Calculated properties

With r2SCAN+rVV10, we obtain for KDy2Cl7 [P21/c] a bulk modulus of 21 GPa.